Ni5Cu (P4/mmm), on the lattice of Ni5Ag; BLYP; density of states within about 0.2 eV of the Fermi level 1.708 states/eV per atom; spin polarisation near the Fermi level -76.76 %; largest spin moment on one atom 0.685 μB